Task: estimate the r2SCAN result for AuGa<sub>3</sub>O<sub>6</sub> (P2/m).
Answer: formation enthalpy -1.49 eV/atom

Q: What does r²SCAN+rVV10 give for Fr<sub>4</sub>RaSr<sub>2</sub>CaBi<sub>4</sub> (Pmn2<sub>1</sub>)?
A: The formation enthalpy is -0.84 eV/atom.

Q: What does r²SCAN+U give for In3MoO6 (Ibca)?
A: The modulus of rigidity is 66 GPa and the Young modulus is 175 GPa.

Q: What does r²SCAN+rVV10 give for Gd2PdAuSe5 (P1) (remark: the magnetic order is undecided)?
A: The net spin moment is 1.56 μB per atom.

Task: estimate the r²SCAN+rVV10 result for Pt<sub>2</sub>InSb (Pmn2<sub>1</sub>).
Answer: net spin moment 0.00 μB per atom

Task: estimate the r2SCAN result for Sc2ZrNbN5 (P-1) (no spin).
Answer: formation enthalpy -1.74 eV/atom

Task: estimate the PBEsol+DMFT at 600 K with a fixed double counting, paramagnetic result for LaCoNiIr<sub>3</sub> (P-6m2) (double counting: fixed, bands: pbesol, kelvin: 600).
Answer: DMFT bandgap E<sub>g</sub> in the PM phase 0.0 eV, mass renormalisation factor within DMFT 1.44, Sommerfeld coefficient γ per formula unit from DMFT 21.9 mJ/(mol K²), max. long-lived local moment m<sub>z</sub> (DMFT, PM phase) 0.61 μB and maximum root-mean-square z component of the instantaneous local moment in DMFT 1.59 μB

Task: estimate the r2SCAN result for CrNiSi2 (P21).
Answer: largest local moment 1.62 μB, magnetisation μ<sub>0M</sub> 0.44 T, magnitude of the spin polarization at the Fermi level 10 % and energetic preference for ferromagnetism over the lowest-lying alternative ordering 18 meV per magnetic atom